First-principles data

According to r2SCAN on HSE06 geometries, Ir on Ga's site in wurtzite GaN (space group P63mc) (charge 0, spin 1, about Cs symmetry, nucleus: Ga with 4 N at 1.93 to 1.96 Å, 3.2 Å from the atom with the most spin) has a C_Q(⁶⁹Ga) of 3.57 MHz and an integrated spin magnetization in the atom's Voronoi volume of 0.003 electrons.